## I dissociation step SiIN(C(CH$_{3}$)(NCH(CH$_{3}$)$_{2}$))(CH(CH$_{3}$)$_{2}$)(ad) → SiN(C(CH$_{3}$)(NCH(CH$_{3}$)$_{2}$))(CH(CH$_{3}$)$_{2}$)(ad) + I(ad) on the Ni/Si-terminated NiSi(111) slab
RPBE//rev-vdW-DF2 results
remark: not checked against measurements; the surface itself rearranges
ΔE$_{r}$ (each adsorbed species calculated separately): -1.62 eV

## XeF$_{2}$ on hydroxylated rutile SnO$_{2}$(110) (4.7 terminal OH, 4.7 bridging OH per nm²), molecularly adsorbed at 0.78 per nm²
rev-vdW-DF2//r2SCAN+rVV10 results
remark: not checked against measurements; depends on the slab's thickness
adsorption energy (negative if bound): -0.36 eV